Simulation summary

tetragonal AlPd6FeB (P4) was studied in r2SCAN, where its maximum local magnetic moment equals 3.52 Bohr magnetons, its magnetization equals 0.00 T, its magnitude of the spin polarisation P at the Fermi energy equals 0.00 % and its magnetic energy difference ΔE = E_other − EFM (lowest-energy other order) equals -16 meV per magnetic atom.
Within r2SCAN, hexagonal VNi2Si (P6_3/mmc) is found to have a maximum local magnetic moment of 0.99 Bohr magnetons, a magnetization of 0.00 T, a magnitude of the spin polarisation P at the Fermi energy of 0.00 % and a magnetic energy difference ΔE = E_other − EFM (lowest-energy other order) of -16 meV per magnetic atom.